| Crystal | Case | Theory | Remark | Result |
|---|---|---|---|---|
| interstitial Ga in amorphous Ru80P20 | relaxed from the largest voids, mean over sites | RPBE on r²SCAN geometries | the same calculation in r2SCAN missed its lab check; a learned potential made the glass; single hops understate the barrier to diffusion | single-hop diffusion barrier, easiest hop 0.97 eV |
| interstitial Zr in amorphous W39Si23N38 | relaxed from the largest voids, mean over sites | PBEsol on r²SCAN geometries | the same calculation in r2SCAN missed its lab check; a learned potential made the glass; the glass settled further at some sites; single hops understate the barrier to diffusion | single-hop diffusion barrier, easiest hop 2.07 eV; E_sol at the TS of the minimum-barrier hop (vs. bulk Zr) -0.17 eV |
| interstitial Sn in amorphous Ni50Ta50 | relaxed from the largest voids, mean over sites | PBEsol on r²SCAN geometries | the same calculation in r2SCAN missed its lab check; a learned potential made the glass; some hops end in hardly any well; single hops understate the barrier to diffusion | single-hop diffusion barrier, easiest hop 1.69 eV |
| interstitial Be in amorphous Mo2C | relaxed from the largest voids, mean over sites | RPBE on r²SCAN geometries | the same calculation in r2SCAN missed its lab check; a learned potential made the glass; single hops understate the barrier to diffusion | single-hop diffusion barrier, easiest hop 1.32 eV; E_sol at the TS of the minimum-barrier hop (vs. bulk Be) 1.15 eV |
| an extra B atom in amorphous Zr41Si11N48 | relaxed from the largest voids, mean over sites | DFT (r2SCAN) | this method missed its lab check; a learned potential made the glass; single hops understate the barrier to diffusion | single-hop diffusion barrier, easiest hop 1.06 eV; E_sol at the TS of the minimum-barrier hop (vs. bulk B) 1.57 eV |
| interstitial La in amorphous Ni50Ta50 | relaxed from the largest voids, mean over sites | PBEsol on r²SCAN geometries | the same calculation in r2SCAN missed its lab check; a learned potential made the glass; single hops understate the barrier to diffusion | single-hop diffusion barrier, easiest hop 1.78 eV |
| an extra Bi atom in amorphous Ti35Al15N50 | relaxed from the largest voids, mean over sites | DFT (r2SCAN) | this method missed its lab check; a learned potential made the glass; a lower path may be missing; the glass settled further at some sites; other atoms move most in some hops; single hops understate the barrier to diffusion | single-hop diffusion barrier, easiest hop 2.86 eV; E_sol at the TS of the minimum-barrier hop (vs. bulk Bi) 4.72 eV |
| an extra Be atom in amorphous TiN | relaxed from the largest voids, mean over sites | DFT (r2SCAN) | this method missed its lab check; a learned potential made the glass; single hops understate the barrier to diffusion | single-hop diffusion barrier, easiest hop 1.20 eV; E_sol at the TS of the minimum-barrier hop (vs. bulk Be) 0.98 eV |
| interstitial Sb in amorphous Ti47N33O20 | relaxed from the largest voids, mean over sites | RPBE on r²SCAN geometries | the same calculation in r2SCAN missed its lab check; a learned potential made the glass; other atoms move most in some hops; the glass settled further at some sites; single hops understate the barrier to diffusion | single-hop diffusion barrier, easiest hop 2.41 eV; E_sol at the TS of the minimum-barrier hop (vs. bulk Sb) 3.40 eV |
| interstitial Pd in amorphous TaB2 | relaxed from the largest voids, mean over sites | DFT (r2SCAN) | this method missed its lab check; a learned potential made the glass; other atoms move most in some hops; the glass settled further at some sites; single hops understate the barrier to diffusion | single-hop diffusion barrier, easiest hop 2.03 eV; E_sol at the TS of the minimum-barrier hop (vs. bulk Pd) 2.82 eV |
| interstitial Ge in amorphous W36Si14N50 | relaxed from the largest voids, mean over sites | DFT (r2SCAN) | this method missed its lab check; a learned potential made the glass; the glass settled further at some sites; single hops understate the barrier to diffusion | single-hop diffusion barrier, easiest hop 1.20 eV; E_sol at the TS of the minimum-barrier hop (vs. bulk Ge) 1.93 eV |
| an extra La atom in amorphous Ta39Al14N47 | relaxed from the largest voids, mean over sites | DFT (r2SCAN) | this method missed its lab check; a learned potential made the glass; other atoms move most in some hops; single hops understate the barrier to diffusion | single-hop diffusion barrier, easiest hop 2.41 eV; E_sol at the TS of the minimum-barrier hop (vs. bulk La) 2.77 eV |